DFT results

| formula | space group | theory | result |
|---|---|---|---|
| MoNbO6Sr2 | Fm-3m | HSE06 | largest sphere-integrated Mo moment magnitude 1.50 μB |
| BrCLaN2 | P21/m | r²SCAN | Vzz(La) -10.0 ×10²¹ V/m²; η of the EFG at La 0.23; size of the La NMR quadrupolar coupling CQ 49.9 MHz; highest ν_NQR(La) 10.6 MHz; Vzz(C) -4.06 ×10²¹ V/m²; η of the EFG at C 0.19 |
| Y6Ge2SbTe3 | C2/m | r²SCAN+rVV10 | Vzz(Ge) 0.99 ×10²¹ V/m²; η of the EFG at Ge 0.32; size of the Ge NMR quadrupolar coupling CQ 4.69 MHz; highest ν_NQR(Ge) 0.776 MHz; Vzz(Sb) 1.67 ×10²¹ V/m²; η of the EFG at Sb 0.56 |
| Ba3Mn2O9W | P-3m1 | r²SCAN+U | μ_0M_s 0.47 T; spin polarization P at the Fermi energy 100 % |
| Sr2RuNbO6 | I4/m | r²SCAN | mean Ru spin moment together with the spin it induces in its surroundings 1 μB |
| Bi2Pb2S5 | P-3m1 | r²SCAN+rVV10 | splitting of the top two valence bands 0.07 eV |
| FHMnO | R3m | r²SCAN+U+rVV10 | ΔE_hull 25 meV atom⁻¹; ρ_calc 3.37 g/cm3 |
| Au2PdSn | I-4m2 | r²SCAN | per-atom electron population of the occupied Sn(5p) states 2.7; occupied Sn 5p band center relative to the Fermi level -4.28 eV |